SiO2 film on a relaxed Si0.25Ge0.75(001) substrate, Ge atom (bonded to 1 Si at 2.50 Å and 2 Ge at 2.54 to 2.56 Å; 0.0 Å from the defect's centre; 0.1 Å into the Si0.25Ge0.75 from the interface) at a Ge dangling bond (backed by two Ge and one Si) (charge -1; 0.1 Å into the Si0.25Ge0.75 from the interface) in a stack by DFT-HSE06 (remark: one small model of the interface; the alloy is an ordered stand-in) → IAO partial charge on Ge in the ground state -0.24 e
(-111) surface of monoclinic ZrO2, hydroxylated with 4.5 bridging OH per nm², reaction O-Zr(OtBu)3* + H2O → O-Zr(OH)(OtBu)2* + tBuOH (co-reactant's ligand exchange; following O-H* + Zr(OtBu)4 → O-Zr(OtBu)3* + tBuOH; the grafted Zr is bonded to two O of the surface), 1.33 nm² surface cell by rev-vdW-DF2//r²SCAN+rVV10 (remark: not checked against measurements) → E(pre-reaction complex) − E(surface) − E(gas-phase reactant) -1.12 eV, ΔE_rxn (separated reactants → separated products) -0.17 eV, reaction energy ΔE from non-interacting reactants to adsorbed products, desorption not included -0.61 eV, desorption energy of the gas-phase product 0.45 eV
(V_N + F) near the interface of polar-oriented GaN with overlying Si3N4, 1.2 Å inside the a-Si3N4 layer, measured from interface 1 with the Ga-face (0001) of GaN by DFT-r2SCAN (remark: one site in one model; not checked against measurements) → final-minus-initial energy of the passivation reaction, exchanging atoms with molecular F2, at EF = Ev + Eg/2 of GaN -4.66 eV, defect passivation reaction energy from HF evolving 1/2 H2, exothermic negative, EF at midgap of GaN -1.84 eV
oxygen interstitial near the interface between orthorhombic HfO2(100) and amorphous SiO2, site in a-SiO2 at 1.2 Å from interface no. 1, bound to 2 O in the +2 state and to 1 Hf plus 1 Si in the -2 state by DFT-HSE06 (remark: one site in one model; the defect moves or rebonds away from this site; its depth differs with its charge) → net magnetic moment (spin only) in charge state +1 1 μB, shortest bond length of the O atom, to O, charge state +1 1.322 Å, partial charge of the oxygen atom from intrinsic atomic orbitals, charge state +1 -0.16 e, maximum Hirshfeld spin moment on a single atom (O), charge state +1 0.69 μB